| crystal | space group | case | method | adsorption energy of CO by RPBE [eV] |
|---|---|---|---|---|
| Zr7Pd3 | P4/mmm | (001) surface, slab: large | RPBE | -1.672 |